First-principles data

- SiH₄ adsorbed on a silicon-terminated TaSi₂(10-12) slab precovered with 9.2 chlorine atoms per nm², surface cell area 1.53 nm²: rev-vdW-DF2 (remark: this method missed its lab check on clean surfaces; the surface itself rearranges; an adsorbed state may be short-lived; the layer has a lower arrangement that the search missed; may include a further rebuilding of the surface; the layer is metastable; the clean surface was searched harder than the layer; it binds differently on the clean surface) change in adsorbate binding energy from the clean surface (positive = weakened, negative = strengthened) 0.61 eV
- gas-phase dissociative ionization e⁻ + Ta(NEt)I3 → TaI3⁺ + NEt + 2 e⁻: CCSD(T)//ωB97X-D3(BJ) (remark: not checked against measurements) thermodynamic threshold (T = 0 K) 13.40 eV
- gaseous GaMe, name: methylgallium: binary-encounter-Bethe (BEB) theory on G0W0 levels//ωB97X-D3(BJ) (remark: this method missed its lab check) peak total electron-impact ionisation cross-section 7.17 Å²
- attack of HF₂⁻, accompanied by NH₄⁺, that cleaves the Ge–Si bond of Ge(SiH₃)₂(OH)-SiH₃ (a molecular model of SiGe) in water, 1 M pre-complexed etchant, +3 explicit H2O, direct reaction, no adduct formed: ωB97M-V/C-PCM//B3LYP-D4 (remark: this method missed its lab check; no saddle was found, so a constrained structure stands in for it; in ωB97M-V/SMD it lies below a neighboring minimum, so is no barrier from that side) G(TS1) − G(separated reactants) for Ge-F formation and Ge-Si cleavage at 25 °C 156.5 kJ mol⁻¹